r²SCAN gives Co2ZnGe (Fm-3m) a largest site-resolved magnetic moment of 0.76 μB, a volume magnetization μ0M of 0.00 T, an absolute spin polarisation at the Fermi level of 0.00 % and an energy of the lowest non-ferromagnetic order relative to the ferromagnetic state of -34 meV per magnetic atom.
r²SCAN predicts that MnFeAl12 (Amm2, orthorhombic) has a largest site-resolved magnetic moment of 1.01 μB, a volume magnetization μ0M of 0.00 T and an absolute spin polarisation at the Fermi level of 0.00 %.
r²SCAN+rVV10 predicts that Cd3MnTe4 (Pmm2, orthorhombic) has a largest site-resolved magnetic moment of 4.36 μB, a volume magnetization μ0M of 0.00 T and an energy of the lowest non-ferromagnetic order relative to the ferromagnetic state of -29 meV per magnetic atom.
r²SCAN+U gives LiMnFeO4 (Imma, orthorhombic) a largest site-resolved magnetic moment of 3.98 μB, a volume magnetization μ0M of 0.33 T and an energy of the lowest non-ferromagnetic order relative to the ferromagnetic state of -34 meV per magnetic atom.
r²SCAN predicts that MnAl2Si (P6_3/mmc, hexagonal) has a largest site-resolved magnetic moment of 0.81 μB, a volume magnetization μ0M of 0.00 T, an absolute spin polarisation at the Fermi level of 0.00 % and an energy of the lowest non-ferromagnetic order relative to the ferromagnetic state of -12 meV per magnetic atom.
r²SCAN+rVV10 gives Ti3Zn2Ga (Cmmm, orthorhombic) a largest site-resolved magnetic moment of 0.81 μB, a volume magnetization μ0M of 0.00 T, an absolute spin polarisation at the Fermi level of 0.00 % and an energy of the lowest non-ferromagnetic order relative to the ferromagnetic state of -9 meV per magnetic atom.
PBE0 gives Sr2Ru3O8 (C2/m, monoclinic) a largest site-resolved magnetic moment of 1.18 μB, a volume magnetization μ0M of 0.00 T and an energy of the lowest non-ferromagnetic order relative to the ferromagnetic state of -57 meV per magnetic atom.
r²SCAN+U predicts that Fe7(AsO4)6 (P-1) has a largest site-resolved magnetic moment of 3.95 μB, a volume magnetization μ0M of 0.00 T and an energy of the lowest non-ferromagnetic order relative to the ferromagnetic state of -22 meV per magnetic atom.